First-principles data

At the PBE level, SrCu2O2 (I4_1/amd, #141) (+2% biaxial strain in the (001) plane) shows an out-of-plane strain ε_⊥ for the (001) orientation of -1.389 %. At the PBE level, chalcopyrite copper gallium diselenide (+1% biaxial strain in the (001) plane) shows an out-of-plane strain ε_⊥ for the (001) orientation of -1.129 %.